We ran HSE06 hybrid DFT on LiSrCoF6 (P21/c) and found that its electronic part of the relative permittivity (ε_el) is 2.25, its index of refraction is 1.50, its birefringence is 0.023, its reflectance in the transparent region below the gap is 0.040 and its clamped-ion polarisability is 8.20 Å³ per formula unit.
When BaGeTeO6 (P312) is calculated with r2SCAN meta-GGA, the frequency of the most intense Raman mode is 712 cm-1, the area percentage of the strongest Raman peak is 81, the scattering efficiency per unit path length and solid angle of the strongest Raman peak is 270 ×10⁻⁹ per cm per sr, the Raman efficiency summed over all modes is 330 ×10⁻⁹ per cm per sr and the directionally averaged high-frequency permittivity is 3.24.